First-principles data

We ran r2SCAN+U on CuFeO5Sc2 in Pmn21 and found that its formation energy is -2.66 eV per atom.
When B3Y4 in Cmcm is calculated with r²SCAN, the volume is 19.8 Å³ per atom.
When Cr2O7V2 in P-1 is calculated with r2SCAN+U, the formation energy is -2.41 eV per atom.
When BiSc in P63/mmc is calculated with r2SCAN+rVV10, the volume is 27.3 Å³ per atom.
We ran r2SCAN+rVV10 on C2CuN2S2 in P-1 and found that its density is 2.56 g/cm³, its energy above competing phases is 341 meV/atom and its cohesive energy is 4.80 eV/atom. In the lab, it shows a density of 2.356 g/cm³.
When Bi4Co3Rh in P-3m1 is calculated with r²SCAN, the magnetic moment is 0.59 μB per atom.
We ran r²SCAN on Ca3Pd2Zn9 in Immm and found that its formation energy is -0.40 eV per atom.
We ran r²SCAN on a (112) slab of GeO2 in I41/amd and found that its surface energy is 1.20 J/m².
When Gd2Mn2O7 in Cmc21 is calculated with r2SCAN+U (remark: the magnetic order is undecided), the largest atomic moment is 6.89 μB, the magnetisation is 1.88 T and the lead of parallel spins over the best other order is 0.0 meV per magnetic atom.
When Nb4O15Tc2 in P-1 is calculated with r²SCAN, the calculated least direct gap is 0.54 eV and the calculated band gap with spin-orbit coupling is 0.46 eV.
When As2BeMn6Nb6Si3 in P-6 is calculated with r²SCAN, the formation energy is -0.53 eV per atom.
We ran r2SCAN+rVV10 on MgP5PtSc3 in Cm and found that its magnetic moment is 0.00 μB per atom.
We ran r²SCAN on CdHoLiP2 in P2/m (remark: 4f moments left out) and found that its magnetic moment is 0.00 μB per atom.
When PtSe4Y2 in P42/n is calculated with r2SCAN+rVV10, the density is 6.64 g/cm³, the energy above competing phases is 68 meV/atom and the cohesive energy is 5.27 eV/atom.
When CoN3Sr4 in I4/mmm is calculated with r²SCAN, the density is 3.98 g/cm³, the cohesive energy is 3.90 eV/atom and the states at Fermi level is 0.251 per eV per atom.
When BaCl2 in P-62m is calculated with r2SCAN+rVV10, the magnetic moment is 0.00 μB per atom.
When Bi4PoSeTe4 in Pm is calculated with rev-vdW-DF2, the density is 7.92 g/cm³ and the energy above competing phases is 1 meV/atom.
We ran r2SCAN+U on NiO4Te in I41md and found that its shear modulus is 77 GPa and its Young's modulus is 201 GPa.
When O4SnTi in P-421m is calculated with r2SCAN+rVV10, the calculated least direct gap is 2.24 eV.
We ran r2SCAN+U on MgNiZrO4 in P4/nmm and found that its magnetic moment is 0.00 μB per atom.
When the (010) surface of NiPd5B in Cm is calculated with r²SCAN, the work function is 4.49 eV.
We ran r2SCAN+rVV10 on HfSbSiSe6 in P-1 and found that its magnetic moment is 0.00 μB per atom.
We ran r2SCAN+U fit to orders, Monte Carlo on CrO6OsSr2 in P4/mcc (transition: Néel) and found that its Néel temperature by the fit to orders is 586 K.
When Ce2CrN3 in Immm is calculated with r²SCAN, the volume is 13.6 Å³ per atom.